First-principles data

| compound | space group | case | method | remark | highest-frequency Γ mode without LO–TO splitting [cm^-1] |
|---|---|---|---|---|---|
| Gd2B | R-3m | - | SevenNet-l3i5 (machine-learned potential) | without LO-TO splitting | 313 |
| V₅Ru | Cmmm | under biaxial strain of -0.75% in the (100) plane | r2SCAN | without LO-TO splitting | 314 |